Computed values

[LAK on r2SCAN geometries] amorphous indium gallium zinc oxide with an atomic ratio of In:Ga:Zn = 1:3:2, O atom (bonded to 1 In, 1 Ga and 1 Zn; to 1 In, 1 Ga and 2 Zn without the defect; 2.70 Å from the defect) at interstitial H (charge +1; as a hydroxyl; nearest metals Ga at 2.3 Å, Zn at 2.4 Å, Zn at 2.4 Å, Ga at 2.7 Å and Zn at 2.7 Å) (remark: such values missed their lab check; a learned potential made the glass): ¹⁷O C_Q = 4.52 MHz
[LAK on r2SCAN geometries] a-InGaO (In:Ga = 1:5), O atom (bonded to 1 In and 2 Ga; 3.19 Å from the defect) at interstitial H (charge -1; as H on metal; nearest metals Ga at 1.5 Å, In at 2.5 Å, Ga at 2.8 Å, Ga at 2.9 Å and Ga at 3.2 Å) (remark: such values missed their lab check; a learned potential made the glass; usually not the lowest form at this charge): ¹⁷O C_Q = 4.93 MHz
[LAK on r2SCAN geometries] amorphous In-Ga-Zn oxide (In:Ga:Zn = 3:1:2), O atom (of a hydroxyl; neighbours Zn at 2.11 Å (which has 4 O), In at 2.17 Å (5 O), In at 2.34 Å (6 O); H at 0.980 Å; 0.98 Å from the defect) at interstitial H (charge +1; as a hydroxyl; nearest metals Zn at 2.4 Å, In at 2.5 Å, Zn at 2.7 Å, In at 2.8 Å and Ga at 2.8 Å) (remark: such values missed their lab check; a learned potential made the glass): ¹⁷O C_Q = -5.91 MHz, asymmetry parameter of the nuclear quadrupole interaction = 0.60
[LAK on r2SCAN geometries] a-GaZnO (Ga:Zn = 2:1), O atom (of a hydroxyl; neighbours Zn at 1.89 Å (which has 4 O), Zn at 1.89 Å (4 O); H at 0.992 Å; 0.99 Å from the defect) at interstitial H (charge +1; as a hydroxyl; nearest metals Zn at 2.3 Å, Ga at 2.4 Å, Zn at 2.5 Å, Ga at 2.7 Å and Ga at 3.2 Å) (remark: such values missed their lab check; a learned potential made the glass; includes a lasting rearrangement of the glass): ¹⁷O C_Q = 5.51 MHz, asymmetry parameter of the nuclear quadrupole interaction = 0.71
[r2SCAN with semicore states] amorphous indium gallium zinc oxide with an atomic ratio of In:Ga:Zn = 5:1:6, O atom (bonded to 1 In and 2 Zn at 1.94 to 2.12 Å), defect-free, melt-quenched sample 7 (remark: such values missed their lab check; a learned potential made the glass; the sign means little, as η is near 1): ¹⁷O C_Q = 3.67 MHz
[DFT (r2SCAN)] amorphous InGaZnO4 with a low mass density of 5.24 g cm⁻³, O atom (bonded to 2 In and 1 Zn; to 3 In and 1 Zn without the defect; 3.25 Å from the defect) at interstitial H (charge +1; as a hydroxyl; nearest metals Zn at 2.5 Å, In at 2.7 Å, Zn at 3.0 Å, Zn at 3.1 Å and Ga at 3.4 Å) (remark: such values missed their lab check; a learned potential made the glass; includes a lasting rearrangement of the glass): ¹⁷O C_Q = 4.24 MHz, asymmetry parameter of the nuclear quadrupole interaction = 0.82
[r2SCAN with semicore states] a-GaZnO (Ga:Zn = 5:1), O atom (bonded to 3 Ga and 1 Zn at 1.92 to 2.25 Å), defect-free, melt-quenched sample 4 (remark: such values missed their lab check; a learned potential made the glass): ¹⁷O C_Q = -2.63 MHz
[HSE06 on r2SCAN geometries] a-InGaO (In:Ga = 1:1), O atom (bonded to 3 Ga; 2.65 Å from the defect) at an O vacancy with one H 3.0 Å away (charge +1; as H on metal; the missing O was bonded to 2 In and 2 Ga; the metals nearest to the vacant site are In at 2.2 Å, Ga at 2.4 Å, Ga at 2.4 Å, In at 2.8 Å and Ga at 3.4 Å) (remark: such values missed their lab check; a learned potential made the glass): ¹⁷O C_Q = 4.53 MHz
[DFT (r2SCAN)] a-InGaO (In:Ga = 1:2), O atom (bonded to 2 In and 1 Ga; 3.87 Å from the defect) at interstitial H (charge +1; as a hydroxyl; nearest metals Ga at 2.2 Å, Ga at 2.4 Å, Ga at 2.7 Å, Ga at 2.7 Å and Ga at 2.8 Å) (remark: such values missed their lab check; a learned potential made the glass; includes a lasting rearrangement of the glass): ¹⁷O C_Q = 3.62 MHz, asymmetry parameter of the nuclear quadrupole interaction = 0.21
[HSE06 on r2SCAN geometries] a-InZnO (In:Zn = 1:5), O atom (bonded to 2 In and 2 Zn; 2.83 Å from the defect) at an O vacancy holding one H (charge +1; as H on metal; the missing O was bonded to 1 In and 3 Zn; nearest metals Zn at 2.1 Å, Zn at 2.2 Å, Zn at 2.4 Å, In at 2.4 Å and Zn at 3.1 Å) (remark: such values missed their lab check; a learned potential made the glass): ¹⁷O C_Q = 1.67 MHz
[LAK on r2SCAN geometries] a-InZnO (In:Zn = 2:1), O atom (bonded to 4 In; 2.65 Å from the defect) at interstitial H (charge -1; as H on metal; nearest metals In at 1.7 Å, Zn at 1.8 Å, In at 2.1 Å, In at 3.3 Å and In at 3.4 Å) (remark: such values missed their lab check; a learned potential made the glass; usually not the lowest form at this charge): ¹⁷O C_Q = -2.03 MHz
[DFT (r2SCAN)] amorphous indium gallium zinc oxide with an atomic ratio of In:Ga:Zn = 3:2:1, O atom (bonded to 3 In and 1 Zn; 3.93 Å from the defect) at an O vacancy with one H 2.0 Å away (charge -1; as H on metal; the missing O was bonded to 3 In and 1 Ga; the metals nearest to the vacant site are Ga at 1.8 Å, In at 1.8 Å, In at 2.2 Å, In at 2.4 Å and Ga at 3.8 Å) (remark: such values missed their lab check; a learned potential made the glass; it may ionize in a larger cell; metals trap two of the electrons, and in HSE06 such forms are almost never as stable as charge +1): ¹⁷O C_Q = 3.15 MHz, asymmetry parameter of the nuclear quadrupole interaction = 0.24
[HSE06 on r2SCAN geometries] amorphous indium gallium zinc oxide with an atomic ratio of In:Ga:Zn = 1:1:2, O atom (bonded to 3 Zn; 3.38 Å from the defect) at an O vacancy with one H 2.4 Å away (charge -1; as H on metal; the missing O was bonded to 1 In, 1 Ga and 2 Zn; the metals nearest to the vacant site are Zn at 1.5 Å, Zn at 1.6 Å, In at 2.0 Å, Ga at 3.0 Å and Ga at 3.6 Å) (remark: such values missed their lab check; a learned potential made the glass; it may ionize in a larger cell; metals trap two of the electrons, and in HSE06 such forms are almost never as stable as charge +1; includes a lasting rearrangement of the glass): ¹⁷O C_Q = 4.80 MHz
[HSE06 on r2SCAN geometries] amorphous In-Ga-Zn oxide (In:Ga:Zn = 2:3:1), O atom (bonded to 1 In, 2 Ga and 1 Zn; 2.96 Å from the defect) at an O vacancy (charge 0; the missing O was bonded to 1 In and 2 Ga; nearest metals Ga at 1.7 Å, Ga at 1.8 Å, In at 2.6 Å, In at 3.2 Å and Zn at 3.5 Å) (remark: such values missed their lab check; a learned potential made the glass): ¹⁷O C_Q = 3.20 MHz
[r2SCAN with semicore states] amorphous indium gallium zinc oxide with an atomic ratio of In:Ga:Zn = 1:1:4, O atom (bonded to 1 Ga and 2 Zn at 1.79 to 1.95 Å), defect-free, melt-quenched sample 6 (remark: such values missed their lab check; a learned potential made the glass): ¹⁷O C_Q = 4.80 MHz
[r2SCAN with semicore states] a-InZnO (In:Zn = 5:1), O atom (bonded to 3 In at 2.05 to 2.21 Å), defect-free, melt-quenched sample 7 (remark: such values missed their lab check; a learned potential made the glass): ¹⁷O C_Q = 3.30 MHz
[LAK on r2SCAN geometries] a-InZnO (In:Zn = 1:3), O atom (bonded to 1 In and 3 Zn; 3.31 Å from the defect) at two interstitial H from a split H2 (charge 0; as one H on metal and a hydroxyl; the metals nearest to either H are Zn at 1.6 Å, Zn at 1.7 Å, Zn at 2.5 Å, Zn at 2.5 Å and In at 2.7 Å) (remark: such values missed their lab check; a learned potential made the glass; includes a lasting rearrangement of the glass): ¹⁷O C_Q = 2.70 MHz
[LAK on r2SCAN geometries] amorphous In-Ga-Zn oxide (In:Ga:Zn = 10:1:1), O atom (bonded to 3 In and 1 Zn; 3.25 Å from the defect) at an O vacancy holding one H (charge +1; as H on metal; the missing O was bonded to 3 In and 1 Zn; nearest metals In at 2.2 Å, In at 2.3 Å, Zn at 2.7 Å, In at 2.7 Å and Zn at 3.6 Å) (remark: such values missed their lab check; a learned potential made the glass): ¹⁷O C_Q = 3.07 MHz
[LAK on r2SCAN geometries] a-InGaO (In:Ga = 2:1), O atom (bonded to 4 In; 3.05 Å from the defect) at an O vacancy (charge +2; the missing O was bonded to 2 In and 1 Ga; nearest metals Ga at 2.0 Å, In at 2.3 Å, In at 2.6 Å, Ga at 2.9 Å and Ga at 3.7 Å) (remark: such values missed their lab check; a learned potential made the glass): ¹⁷O C_Q = 1.85 MHz
[HSE06 on r2SCAN geometries] amorphous indium gallium zinc oxide with an atomic ratio of In:Ga:Zn = 2:1:2, O atom (bonded to 2 In and 2 Ga; 2.79 Å from the defect) at interstitial H (charge -1; as a hydroxyl; nearest metals In at 2.6 Å, In at 2.6 Å, Zn at 2.8 Å, In at 2.9 Å and Zn at 3.1 Å) (remark: such values missed their lab check; a learned potential made the glass; it may ionize in a larger cell; metals trap two of the electrons, and in HSE06 such forms are almost never as stable as charge +1): ¹⁷O C_Q = 4.00 MHz
[LAK on r2SCAN geometries] a-GaZnO (Ga:Zn = 1:5), O atom (neighbours Zn at 1.80 Å (which has 3 O), Ga at 1.91 Å (4 O), Zn at 2.08 Å (4 O); 2.21 Å from the defect) at an O vacancy (charge +2; the missing O was bonded to 1 Ga and 3 Zn; nearest metals Ga at 2.0 Å, Zn at 2.1 Å, Zn at 2.6 Å, Zn at 2.7 Å and Ga at 3.2 Å) (remark: such values missed their lab check; a learned potential made the glass): ¹⁷O C_Q = 4.43 MHz, asymmetry parameter of the nuclear quadrupole interaction = 0.65
[HSE06 on r2SCAN geometries] amorphous indium gallium zinc oxide with an atomic ratio of In:Ga:Zn = 3:1:1, O atom (bonded to 3 In and 1 Zn; 3.75 Å from the defect) at interstitial H (charge -1; as H on metal; nearest metals Zn at 1.9 Å, In at 1.9 Å, In at 2.1 Å, In at 3.1 Å and In at 3.2 Å) (remark: such values missed their lab check; a learned potential made the glass; usually not the lowest form at this charge; includes a lasting rearrangement of the glass): ¹⁷O C_Q = 2.65 MHz
[HSE06 on r2SCAN geometries] amorphous indium gallium zinc oxide with an atomic ratio of In:Ga:Zn = 2:1:1, O atom (neighbours Zn at 1.93 Å (which has 4 O), In at 2.14 Å (5 O), In at 2.16 Å (6 O), In at 2.47 Å (5 O); 2.23 Å from the defect) at an O vacancy holding one H (charge -1; as H on metal; the missing O was bonded to 3 In and 1 Zn; nearest metals In at 1.8 Å, In at 2.1 Å, Zn at 2.2 Å, In at 2.3 Å and Ga at 3.2 Å) (remark: such values missed their lab check; a learned potential made the glass; it may ionize in a larger cell; metals trap two of the electrons, and in HSE06 such forms are almost never as stable as charge +1): ¹⁷O C_Q = -3.62 MHz, asymmetry parameter of the nuclear quadrupole interaction = 0.80
[HSE06 on r2SCAN geometries] amorphous indium gallium zinc oxide with an atomic ratio of In:Ga:Zn = 2:1:3, O atom (of a hydroxyl; neighbours In at 2.16 Å (which has 6 O), Zn at 2.21 Å (5 O), In at 2.27 Å (6 O); H at 0.993 Å; 0.99 Å from the defect) at interstitial H (charge -1; as a hydroxyl; nearest metals Zn at 2.4 Å, Ga at 2.4 Å, In at 2.6 Å, In at 2.8 Å and Zn at 3.0 Å) (remark: such values missed their lab check; a learned potential made the glass; metals trap two of the electrons, and in HSE06 such forms are almost never as stable as charge +1; the sign means little, as η is near 1): ¹⁷O C_Q = -4.57 MHz, asymmetry parameter of the nuclear quadrupole interaction = 0.92
[HSE06 on r2SCAN geometries] amorphous In-Ga-Zn oxide (In:Ga:Zn = 4:2:3), O atom (bonded to 1 In, 2 Ga and 1 Zn; 3.40 Å from the defect) at an O vacancy holding one H (charge -1; as H on metal; the missing O was bonded to 2 In and 1 Ga; nearest metals In at 1.8 Å, In at 1.8 Å, Ga at 2.1 Å, In at 3.1 Å and Ga at 3.2 Å) (remark: such values missed their lab check; a learned potential made the glass; it may ionize in a larger cell; metals trap two of the electrons, and in HSE06 such forms are almost never as stable as charge +1): ¹⁷O C_Q = 2.07 MHz
[DFT (r2SCAN)] amorphous In-Ga-Zn oxide (In:Ga:Zn = 4:1:1), O atom (bonded to 3 In; 3.76 Å from the defect) at an O vacancy with one H 2.6 Å away (charge -1; as H on metal; the missing O was bonded to 3 In and 1 Zn; the metals nearest to the vacant site are Ga at 1.7 Å, In at 1.7 Å, In at 2.5 Å, In at 2.9 Å and Zn at 3.2 Å) (remark: such values missed their lab check; a learned potential made the glass; metals trap two of the electrons, and in HSE06 such forms are almost never as stable as charge +1): ¹⁷O C_Q = 5.86 MHz, asymmetry parameter of the nuclear quadrupole interaction = 0.66
[DFT (r2SCAN)] a-GaZnO (Ga:Zn = 1:1), O atom (bonded to 2 Ga and 1 Zn; 2.87 Å from the defect) at an O vacancy holding two H (charge 0; as two H on metals; the missing O was bonded to 2 Ga and 1 Zn; nearest metals Ga at 1.7 Å, Ga at 2.9 Å, Ga at 3.1 Å, Zn at 3.6 Å and Ga at 3.7 Å) (remark: such values missed their lab check; a learned potential made the glass; includes a lasting rearrangement of the glass; the sign means little, as η is near 1): ¹⁷O C_Q = 4.06 MHz, asymmetry parameter of the nuclear quadrupole interaction = 0.93
[DFT (r2SCAN)] a-GaZnO (Ga:Zn = 1:2), O atom (bonded to 1 Ga and 3 Zn; 2.75 Å from the defect) at an O vacancy (charge +2; the missing O was bonded to 4 Zn; nearest metals Zn at 2.4 Å, Zn at 2.5 Å, Zn at 2.7 Å, Zn at 2.8 Å and Zn at 3.2 Å) (remark: such values missed their lab check; a learned potential made the glass): ¹⁷O C_Q = 2.45 MHz, asymmetry parameter of the nuclear quadrupole interaction = 0.77
[DFT (r2SCAN)] a-InGaO (In:Ga = 3:1), O atom (bonded to 1 In and 2 Ga; 2.56 Å from the defect) at an O vacancy (charge 0; the missing O was bonded to 2 In and 2 Ga; nearest metals Ga at 1.7 Å, In at 2.3 Å, Ga at 2.4 Å, In at 2.5 Å and Ga at 3.5 Å) (remark: such values missed their lab check; a learned potential made the glass; the structure isn't a minimum in HSE06; it may ionize in a larger cell; the sign means little, as η is near 1): ¹⁷O C_Q = -4.84 MHz, asymmetry parameter of the nuclear quadrupole interaction = 0.97
[LAK on r2SCAN geometries] a-InZnO (In:Zn = 1:2), O atom (bonded to 1 In and 3 Zn; 3.14 Å from the defect) at an O vacancy holding one H (charge +1; as H on metal; the missing O was bonded to 5 Zn; nearest metals Zn at 1.9 Å, Zn at 2.0 Å, Zn at 2.1 Å, Zn at 2.4 Å and Zn at 2.5 Å) (remark: such values missed their lab check; a learned potential made the glass): ¹⁷O C_Q = 1.58 MHz